Calculated properties

Within transition-state theory on ωB97M-V//r²SCAN+rVV10, the reaction O-SiH3* + NH3 → O-SiH2(NH2)* + H2 (co-reactant's ligand exchange; following O-H* + SiH3(NiPr2) → O-SiH3* + HNiPr2; the grafted Si is bonded to one O of the surface) on α-cristobalite SiO$_{2}$(101) with 4.9 single Si-OH groups per nm² (1.63 nm² cell) (remark: r2SCAN+rVV10 missed its lab check on barriers; a higher saddle may lie on the way) is found to have a log rate (base 10, s⁻¹ per free site) with the gas at 1 Torr as the initial state, at 100 °C of -9.9, a log rate (base 10, s⁻¹ per free site) with the gas at 1 Torr as the initial state, at 200 °C of -7.8, a log rate (base 10, s⁻¹ per free site) with the gas at 1 Torr as the initial state, at 300 °C of -6.4, a log rate (base 10, s⁻¹ per free site) with the gas at 1 Torr as the initial state, at 400 °C of -5.4, a common logarithm of the rate constant in s⁻¹ for the adsorbed reactant to cross the barrier at 100 °C of -7.9 and a common logarithm of the rate constant in s⁻¹ for the adsorbed reactant to cross the barrier at 200 °C of -4.1.
Within transition-state theory on ωB97M-V//r²SCAN+rVV10, the reaction SiCl4(g) + H* → SiCl3* + HCl(g) (exchange with a surface group; the two bonds swap partners) at a surface Si atom that is rebonded to a step on stepped H-covered Si(001)-(2×1) with SB steps of the rebonded type (4.73 nm² cell) (remark: not checked against measurements; a lower path may exist) is found to have a log rate (base 10, s⁻¹ per free site) with the gas at 1 Torr as the initial state, at 400 °C of -10.6, a log rate (base 10, s⁻¹ per free site) with the gas at 1 Torr as the initial state, at 600 °C of -7.5, a log rate (base 10, s⁻¹ per free site) with the gas at 1 Torr as the initial state, at 800 °C of -5.5, a log rate (base 10, s⁻¹ per free site) with the gas at 1 Torr as the initial state, at 1000 °C of -4.1, a common logarithm of the rate constant in s⁻¹ for the adsorbed reactant to cross the barrier at 400 °C of -3.0 and a common logarithm of the rate constant in s⁻¹ for the adsorbed reactant to cross the barrier at 600 °C of 0.7.